Formula, Space group, Functional, Result
tetragonal Y2IrCu3Ga4, P-4m2, r²SCAN, mean Bader charge on yttrium atoms 1.75 e; mean Bader charge on iridium atoms -1.31 e; mean Bader charge on copper atoms -0.57 e; mean Bader charge on gallium atoms -0.12 e
triclinic C24H22K2O12P4, P-1, r2SCAN with spin–orbit coupling, SOC-induced valence-band spin splitting 0.00 meV; VB spin-splitting coefficient α 0.00 eV Å; spin-splitting energy ΔE (CB) 0.00 meV; spin-splitting coefficient α for conduction electrons 0.00 eV Å
CH3O3PSn, P21/c, r2SCAN+rVV10, single-crystal elastic constant C11 52.2 GPa; single-crystal elastic constant C12 7.6 GPa; single-crystal elastic constant C13 17.6 GPa; single-crystal elastic constant C22 23.0 GPa; single-crystal elastic constant C23 10.0 GPa; single-crystal elastic constant C33 31.8 GPa
rhombohedral Ca2NiCu, R3m, r2SCAN+rVV10, hyperbolic bandwidth 0.00 eV; average imaginary part of the interband relative permittivity (800–2500 nm) 23
triclinic Na4GeO4 (sodium orthogermanate), P-1, r²SCAN, heat of formation -1.87 eV/atom
tetragonal YMn2Pd9, P4/mmm, r²SCAN, mean Bader charge on yttrium atoms 1.73 e; mean Bader charge on manganese atoms 0.97 e; mean Bader charge on palladium atoms -0.41 e
monoclinic Ba3PdGa2, C2/c, r²SCAN, Ga 4p PDOS per atom integrated over occupied states 2.9; E_F-referenced center of mass of the occupied Ga 4p partial DOS -1.54 eV
orthorhombic LiSc(BH4)4, Ccc2, r²SCAN, b-axis hole effective mass 2.0 m0; a-axis hole effective mass 3.6 m0; c-axis hole effective mass 18 m0
orthorhombic Sc3Zn9Al2, Immm, r²SCAN, cell volume per atom 16.2 Å3/atom
tetragonal SrTiNbIr2, I-4m2, r²SCAN, avg. Bader vol. (Sr) 17.9 Å^3; avg. Bader vol. (Ti) 11.2 Å^3; avg. Bader vol. (Nb) 16.0 Å^3; avg. Bader vol. (Ir) 29.3 Å^3
cubic La21Mn8C12Bi7, Fm-3m, r²SCAN, avg. Bader vol. (La) 25.1 Å^3; avg. Bader vol. (Mn) 14.4 Å^3; avg. Bader vol. (C) 16.1 Å^3; avg. Bader vol. (Bi) 48.7 Å^3
monoclinic NaLiInF5, C2/c, r2SCAN shifted to the HSE06 gap, principal refractive index at 589 nm (axis inclined 4° to c) 1.39; refractive index n along [010] at λ = 589 nm 1.40; refractive index at 589 nm for light polarized almost perpendicular to the bc plane 1.41